DFT results

| Crystal | Space group | Theory | Remark | Highest phonon wavenumber at q = 0 (without LO–TO splitting) [cm⁻¹] |
|---|---|---|---|---|
| Al2CuIr | P63mc, hexagonal | HSE06 hybrid DFT | without LO-TO splitting | 386 |
| CaCsRbH4 | I4mm, tetragonal | BLYP | without LO-TO splitting | 964 |